Calculated properties

When Zr<sub>3</sub>Ti<sub>5</sub>N<sub>8</sub> (space group F222) is calculated with HSE06, the DOS within ~0.4 eV of E<sub>F</sub> is 0.337 states/eV per atom.
When BaBi<sub>2</sub>O<sub>6</sub> (space group Fddd) is calculated with HSEsol, the calculated band-gap energy is 2.56 eV. Experiment gives BaBi2O6 (PbSb2O6 type, P-31m) a band gap of 1.93 eV.
We ran SG4 on a (100) slab of Ba<sub>2</sub>Sr<sub>2</sub>P<sub>2</sub>O (space group I4/mmm) (film thickness 4.8 Å) (remark: doubtful: it includes the strain energy of another functional's geometry) and found that its E<sub>surf</sub> is 0.55 J/m².
When a neutral Ti vacancy in TiTaNb3 (space group P-1) (30-atom cell) is calculated with BEEF-vdW, the DOS within ~0.4 eV of E<sub>F</sub> is 1.430 states/eV per atom.
We ran HSE06 on a neutral niobium vacancy in HfNbO4 (space group P-421m, no. 113) (24-atom supercell, referenced to the pure elements) (remark: doubtful: it includes the strain energy of another functional's geometry) and found that its E<sub>f</sub> is 4.13 eV.
When B<sub>C</sub> in TiTa<sub>2</sub>C<sub>2</sub> (space group C2/c) (1 out of 12) is calculated with BEEF-vdW (remark: doubtful: it includes the strain energy of another functional's geometry), the energy of substitution is 0.74 eV.
We ran WC on a (110) slab of Cs<sub>2</sub>LuAgF<sub>6</sub> (space group Fm-3m) (film thickness 9.7 Å) and found that its electron affinity χ is 3.20 eV.
We ran PBEsol on W<sub>2</sub>S<sub>5</sub>O (space group C2/m) and found that its formation energy is -0.40 eV atom⁻¹.
When Y4Zn3Sn (space group R-3m) is calculated with HSE06 (remark: doubtful: it includes the strain energy of another functional's geometry), the formation energy is -0.51 eV atom⁻¹.
We ran r²SCAN on Sb<sub>Co</sub> (6-fold site) in Ti<sub>4</sub>Co<sub>7</sub>Ge<sub>6</sub> (space group Im-3m) (1 out of 14) (remark: doubtful: two programs disagree under PBEsol) and found that its net spin magnetization integrated over the cell is 18.04 μ_B.
We ran r2SCAN+SOC on Pt2CuZn (space group R-3m) (remark: doubtful: it includes the strain energy of another functional's geometry) and found that its formation energy is -0.29 eV atom⁻¹.
We ran HSE06 on a (100) surface slab of Mg<sub>2</sub>TaN<sub>3</sub> (thickness ≈ 10 Å, indexed as {11-20} in the underlying hexagonal cell, Zn substituted for the outermost Mg) and found that its calculated direct gap E<sub>g</sub>,dir is 3.905 eV.
We ran PBEsol on Si<sub>Ge</sub> (site 1 of 3) in La<sub>2</sub>Pd<sub>3</sub>AgGe<sub>4</sub> (space group C222) (1 out of 12) and found that its energy of substitution is -0.17 eV.
When a (10-11) slab of YNi<sub>6</sub>Ge<sub>6</sub> (space group P6/mmm) (film thickness 3.8 Å) is calculated with PBEsol, the work function is 4.69 eV.
When a (11-20) slab of Al<sub>4</sub>PAsSb<sub>2</sub> (space group P3m1) (film thickness 4.1 Å) is calculated with HSE06, the calculated band-gap energy is 2.38 eV.
We ran HSE06 on neutral V<sub>As</sub> in In<sub>2</sub>Ga<sub>2</sub>AsSb<sub>3</sub> (space group Amm2) (32-atom cell, μ<sub>i</sub> = μ<sub>i</sub>(pure element)) (remark: doubtful: it includes the strain energy of another functional's geometry) and found that its E<sub>f</sub> is 2.67 eV.
We ran r²SCAN on HfTiVSi<sub>2</sub>Ge (space group Pmmn) and found that its formation energy is -0.36 eV atom⁻¹.
When the (010) surface of La2PdCu (space group Amm2) (7.9 Å film) is calculated with vdW-DF2, the DOS within ~0.2 eV of E<sub>F</sub> is 0.982 states/eV per atom.
We ran r2SCAN+rVV10 on Cu<sub>Ni</sub> in Hf<sub>4</sub>NiSi (space group P4/mcc) (1 out of 4) and found that its DOS within ~0.4 eV of E<sub>F</sub> is 0.897 states/eV per atom.
We ran PBEsol on In<sub>4</sub>As<sub>3</sub>PS<sub>8</sub>Se<sub>8</sub> (space group C2) and found that its V/N is 26.3 Å³/atom.
When a (010) slab of Al<sub>5</sub>NAs<sub>4</sub> (space group Cm) (film thickness 7.7 Å) is calculated with HISS, the calculated band-gap energy is 2.25 eV.
We ran r²SCAN on fcc Fe (space group Fm-3m) and found that its DOS within ~0.4 eV of E<sub>F</sub> is 0.860 states/eV per atom, its spin polarization near the Fermi level is -69.40 % and its highest spin magnetic moment among all atomic sites is 2.905 μ_B. Experimentally, it has an ordered moment of 0.7 μB (fcc, for Fe, metastable fcc phase).
When a (110) slab of Ti<sub>4</sub>RuCoCu<sub>2</sub> (space group P4mm) (film thickness 8.6 Å) is calculated with r²SCAN (remark: doubtful), the DOS within ~0.2 eV of E<sub>F</sub> is 0.780 states/eV per atom, the spin polarization near the Fermi level is -0.91 % and the highest spin magnetic moment among all atomic sites is 1.558 μ_B.
We ran HSE06 on a (100) slab of Rb<sub>2</sub>NiAs<sub>2</sub> (space group Cmcm) (film thickness 13.5 Å) and found that its electron affinity χ is 2.11 eV.
We ran mBEEF on a (100) slab of InGaWO<sub>6</sub> (space group P-42<sub>1</sub>m) (film thickness 7.0 Å) (remark: doubtful: the cells may differ in a second way, such as a distortion that only some of them made, so their differences needn't come from the stated change) and found that its calculated direct gap E<sub>g</sub>,dir is 2.826 eV.
We ran PET-OMAD-S (machine-learned potential) on SrZnSb2 (space group Pnma) and found that its formation energy is -0.58 eV atom⁻¹.
We ran PBEsol on Ta<sub>Hf</sub> (8-fold site) in Hf<sub>5</sub>In<sub>3</sub> (space group P6<sub>3</sub>/mcm) (1 out of 20) and found that its DOS within ~0.4 eV of E<sub>F</sub> is 0.832 states/eV per atom.
We ran HISS on a (11-20) slab of YAgSe<sub>2</sub> (space group P-3m1) (film thickness 4.0 Å) and found that its calculated band-gap energy is 2.72 eV.
We ran PET-OMAD-S (machine-learned potential) on Sn<sub>2</sub>SbSe<sub>4</sub> (space group Fdd2) and found that its formation energy is -0.31 eV atom⁻¹.
When a (11-20) slab of BaGaAl (space group P-6m2) (film thickness 13.3 Å) is calculated with r²SCAN, the DOS within ~0.2 eV of E<sub>F</sub> is 0.678 states/eV per atom.
We ran vdW-DF2 on BaAgCrTe3 (space group P21/m) and found that its calculated band-gap energy is 0.15 eV.
When a (001) slab of Hf<sub>5</sub>Ru<sub>6</sub>Sn (space group Immm) (film thickness 20.4 Å) is calculated with HSE06 (remark: doubtful: it includes the strain energy of another functional's geometry), the E<sub>surf</sub> is 2.93 J/m².